A C atom (in C6H20N4Ta; bonded to 3 H and N; one of 6 alike) of the adsorbed product of the step O-Ta(NMe2)4* + NH3 → O-Ta(NH2)(NMe2)3* + HNMe2 (earlier: Ta(NMe2)5 binds at O-H and loses NMe2 as HNMe2) on α-cristobalite SiO$_2$(101) slab with single (Q3) silanols at a coverage of 4.9 nm⁻² (coverage 0.61 × 10¹⁴ cm⁻²) was studied in HSE06 ΔSCF on r2SCAN+rVV10 geometries (remark: not checked against measurements; the product may have lower forms), where its core-level C 1s binding-energy shift (relative to C bonded to 3 H and N in gaseous Ta(NMe2)5) equals 0.74 eV.